According to r2SCAN+rVV10//rev-vdW-DF2, CH3CH2CH2* dissociation to CH3CHCH2* + H* at the (111) surface of platinum (remark: not checked against measurements) has a ΔE_rxn (species adsorbed separately) of -0.51 eV.